Computed values

clean Al(111) + 10.9 Cl/nm², recoil ejection of AlCl2 from the surface, kick along the outward normal to the group AlCl2 as a whole, which has 2 Al-Cl bonds to the surface and whose Al lies 1.96 Å below the highest atom, 0.83 nm² cell at 0 K by r2SCAN molecular dynamics (remark: not checked against measurements) => estimated outward kinetic energy E$_{k}$ retained by AlCl$_{3}$ after ejection by a recoil of 3.154 eV 0.01 eV, estimated outward kinetic energy E$_{k}$ retained by AlCl$_{3}$ after ejection by a recoil of 3.361 eV 0.10 eV, estimated outward kinetic energy E$_{k}$ retained by AlCl$_{3}$ after ejection by a recoil of 3.819 eV 0.23 eV, estimated outward kinetic energy E$_{k}$ retained by AlCl$_{3}$ after ejection by a recoil of 4.208 eV 0.39 eV, estimated outward kinetic energy E$_{k}$ retained by AlCl$_{3}$ after ejection by a recoil of 5.379 eV 1.45 eV
AbC/AbC-stacked ZrSSe over ZrSe$_{2}$ (Se, Zr and S planes from the bottom up), stacking listed bottom to top, anions in uppercase, layers strained to a common in-plane lattice constant by r2SCAN+rVV10 (remark: not checked against measurements) => calculated bandgap energy 0.7 eV